Q: What does DD-PBE0 on HSE06 geometries give for the Mg-H pair (Mg_Al–H_i) in aluminum nitride (charge +1, spin 1/2, about Cs symmetry, nucleus: Al with 4 N at 1.87 to 1.91 Å, 1.91 Å from the atom with the most spin, mean of 2 alike)?
A: The quadrupole coupling constant CQ(²⁷Al) is 5.53 MHz and the net spin within the atom's Voronoi cell is -0.005 electrons.

Task: estimate the PBEsol on HSE06 geometries result for Rh at the Al position (RhAl) in sapphire (alumina) (charge +1, spin 1/2, about C1 symmetry, nucleus: Al with 6 O at 1.83 to 2.01 Å, 2.84 Å from the atom with the most spin).
Answer: quadrupole coupling constant CQ(²⁷Al) -2.41 MHz and net spin within the atom's Voronoi cell 0.002 electrons